DFT results

DFT-PBEsol run on Na2CdGeS4 (I-4) finished: energy of formation = -0.8 eV/atom
DFT-r2SCAN run on MgZr3C (Pm-3m) finished: energy of formation = -0.4 eV/atom
DFT-HSE06 run on ZrMoN2 (Amm2) (remark: doubtful: it includes the strain energy of another functional's geometry) finished: energy of formation = -1.0 eV/atom
WC run on Na2SrO2 (P-3m1) (remark: doubtful: it includes the strain energy of another functional's geometry) finished: energy of formation = -1.8 eV/atom
LAK run on K2PbZnF6 (Fm-3m) (remark: doubtful: it includes the strain energy of another functional's geometry) finished: energy of formation = -2.9 eV/atom
DFT (LDA) run on ordered Ta0.25Nb0.75Pt (Fmm2) (remark: doubtful: it includes the strain energy of another functional's geometry) finished: energy of formation = -0.7 eV/atom
LAK run on FeCoS2 (P-4m2) (remark: doubtful: it includes the strain energy of another functional's geometry) finished: energy of formation = -0.2 eV/atom
DFT-PBEsol run on CaMg5Bi4 (P-3m1) finished: energy of formation = -0.4 eV/atom